h-BN (P63/mmc), N on B's site next to a vacancy of B, at the measured lattice, charge +1, spin 1, about C2v symmetry, nucleus: N with 1 N at 1.36 Å and 2 B at 1.44 to 1.45 Å, 1.36 Å from the atom with the most spin, mean of 2 alike
functional: r2SCAN on HSE06 geometries
remark: in a test radical the isotropic part was over 25% off the all-electron value
a_iso(¹⁴N): 0.65 MHz
¹⁴N anisotropic hyperfine constant b (A∥ = a + 2b): 2.64 MHz

wurtzite aluminium nitride (P6₃mc, #186), beryllium–magnesium defect pair (Be_Al–Mg_Al), charge -1, spin 1/2, about Cs symmetry, nucleus: N with 1 Be at 1.83 Å, 2 Al at 1.90 Å and 1 Mg at 2.20 Å, with the most spin
functional: DD-PBE0 on HSE06 geometries
a_iso(¹⁴N): 19.0 MHz
¹⁴N anisotropic hyperfine constant b (A∥ = a + 2b): 31.7 MHz
CQ(¹⁴N): 5.36 MHz
integrated spin magnetization in the atom's Voronoi volume: 0.675 electrons

beta-trisilicon tetranitride, cadmium-for-silicon substitution, charge 0, spin 1, about Cs symmetry, nucleus: N with 3 Si at 1.74 to 1.77 Å, 2.86 Å from the atom with the most spin, mean of 2 alike
functional: HSE06
a_iso(¹⁴N): 2.15 MHz
¹⁴N anisotropic hyperfine constant b (A∥ = a + 2b): 1.88 MHz
CQ(¹⁴N): -1.69 MHz
asymmetry parameter of the electric-field-gradient (EFG) tensor: 0.03
integrated spin magnetization in the atom's Voronoi volume: 0.063 electrons
l = 0 projected spin population in the atom's PAW sphere: 0.002 electrons

Si2N2O (Cmc21), Bi on Si's site, charge -2, spin 1/2, about C1 symmetry, nucleus: N with 3 Si at 1.72 to 1.74 Å, 3.18 Å from the atom with the most spin
functional: r2SCAN on HSE06 geometries
remark: this charge is never the stable one; in a test radical the isotropic part was over 25% off the all-electron value
a_iso(¹⁴N): 16.1 MHz
¹⁴N anisotropic hyperfine constant b (A∥ = a + 2b): 2.27 MHz